Computed values

According to DFT (r2SCAN), Ag5Zn4In [P4/mmm] has a width of hyperbolic range of 0.00 eV and a mean interband ε2 from 800 to 2500 nm of 22.
At the DFT (r2SCAN) level, RaNbO3 [Pm-3m] shows an electrons per atom (filled shells, Nb 4d) of 2.9, a band centre from the Fermi level (filled shells, Nb 4d) of -4.84 eV, an electrons per atom (filled shells, O 2p) of 4.9 and a band centre from the Fermi level (filled shells, O 2p) of -5.47 eV.